DFT results

MoPt4Si6Ta (Pm, #6), Si-site Ga (Ga_{Si}) (site 3 of 6), 1 out of 12 by PBE → substitution energy 0.27 eV
SSeTe2Zn4 (P-42m, #111) by PBEsol+D3(BJ) → longitudinal speed of sound in a polycrystal 4.057 km/s, transverse speed of sound in a polycrystal 2.063 km/s, elastic Debye temperature 238.0 K